Simulation summary

L10 IrMn in P4/mmm by PBEsol+DMFT -> max. long-lived d moment (PM state) 3.046 μB, max. instantaneous d moment 3.344 μB
BaPbSe2 in P63/mmc, constrained to the BaCaSe2 lattice by DFT-PBEsol -> theoretical bandgap energy 1.15 eV
Zr2TaNb5Se12 in P1 by DD-RSH-CAM -> theoretical bandgap energy 0.93 eV
Rb6Cl2IBr3 in C2 by rev-vdW-DF2 -> electron effective mass m* 0.38 m_e
TiV2 in Fd-3m by DFT-PBEsol -> lowest Γ-point phonon frequency excluding acoustic modes (imaginary reported as negative) -121.7 cm-1
Rb2K2Ag2AsP in Pm by r²SCAN+rVV10 -> ΔHf -0.45 eV atom⁻¹
Zr2AuAg in I4/mmm by PET-OMat-S (machine-learned potential) -> ΔHf -0.28 eV atom⁻¹
Ra2SO in Imm2 by DFT-PBEsol -> ΔHf -2.06 eV atom⁻¹
SnGeMoSiO6 in R3 by r²SCAN+rVV10 -> near-Fermi-level density of states (DOS, window half-width ≈ 0.4 eV) 0.291 states/eV per atom, spin polarization near the Fermi level 100 %, highest Γ-point phonon frequency of the simulation cell 708.6 cm-1, largest single-site spin moment (m_max) 1.263 μB
TiSeHI in R3m by HSE06+D3 -> lattice constant a 3.478 angstrom, lattice parameter c 20.95 angstrom, ρ 5.784 g/cc, mean nearest-neighbour (NN) spacing 2.341 angstrom
ZrCu5 in P6/mmm by DFT (r2SCAN) -> average volume per atom 13.6 Å³ per atom
TiRuAuPt in Pmmm by DFT (r2SCAN) -> average volume per atom 15.1 Å³ per atom